DFT results

Calculations on monoclinic BiAg5O5 in C2/m (ε_biax = +1.6% in the (001) plane, all other strains zero) with r2SCAN yield a density of states within about 0.4 eV of the Fermi level of 0.351 states/eV per atom, an energy relative to the unstrained cell of 4.259 meV/atom and a mean in-plane stress, positive in tension of 3.089 GPa.
With rMS-RPBEl, we obtain for monoclinic C6H8Cl2N2Ni in P2/c (remark: doubtful) a hole mass (harmonic mean over directions) of 2.577 m_e.
Calculations on USbBi in P4/nmm (+3.6% biaxial strain in the (100) plane) with r2SCAN (remark: doubtful: the cells may be in different spin or electronic states, so their differences needn't come from the stated change) yield a magnetic moment of 0.73 μB per atom.
With LDA, we obtain for monoclinic AuAg2KS2 in C2/c an electron effective mass of 0.37 electron masses.